Computed values

r2SCAN+U predicts that Ni5Nb(PO4)6 [R3] has a nearest neighbours (P–O) of 1.50 Å, a nearest neighbours (Nb–O) of 1.90 Å and a nearest neighbours (Ni–O) of 1.96 Å.
r2SCAN predicts that ErYO2Te [P21/m] has a nearest neighbours (Er–O) of 2.19 Å, a nearest neighbours (Y–O) of 2.24 Å and a nearest neighbours (Er–Te) of 3.14 Å.